Computed values

Compound & Space group & System & Method & Remark & Result & measured \\
\hline
tetragonal SnO & - & Sb dopant on a Sn site, Sb doping level: 25% & r2SCAN+D3(BJ) & - & density of states within about 0.4 eV of the Fermi level 0.187 states/eV per atom & - \\
Na3LiS4 & P-6m2 & (11-20) surface plane, 4.3 Å thick film & PBE+D3(BJ) & - & electron affinity 2.17 eV & - \\
SnPb2CdZnSe5 & Cm & - & PET-OMat-S (machine-learned potential) & - & highest zone-centre vibration of the computed cell 173.6 cm⁻¹ & - \\
Co3Pd & Imm2 & (100) surface plane, 6.4 Å thick film & PBEsol & - & surface energy 2.50 J/m² & - \\
In4GaAlP6 & P1 & neutral In vacancy (site 2 of 4), 36-atom cell, from the pure elements & PET-MAD-S 1.6 (machine-learned potential) & - & defect formation energy 4.48 eV & - \\
Bi4Sb4Te3Se3 & Cm & - & LDA & - & volume 30.1 Å³ per atom & - \\
beta-InSe & P63/mmc & Sb substituting for Se, 1 in 16 & PBE0 & doubtful & net spin moment of the cell 0.500 μB; largest spin moment on one atom 0.147 μB & - \\
ZrTiSi4 & Amm2 & (010) surface plane, 7.2 Å thick film & PBE & - & work function 4.37 eV & - \\
Mg2SnSiO6 & R3 & neutral Si-on-Mg antisite (site 2 of 2), 40-atom host supercell & LDA & - & calculated widest gap near the Fermi level 2.007 eV; calculated gap between filled and empty levels 1.194 eV & - \\
MgGeN2 & P3m1 & (11-20) surface, 4.9 Å film & PET-OMat-S (machine-learned potential) & - & surface energy 1.24 J/m² & - \\
chalcopyrite BeGeAs2 & - & - & PBE & - & volume 20.3 Å³ per atom & - \\
corundum-type In2O3 & - & (0001) surface plane, 7.3 Å thick film & PBEsol & - & ionization potential 6.72 eV & In2O3 (Ia-3): ionisation energy = 8.15 eV \\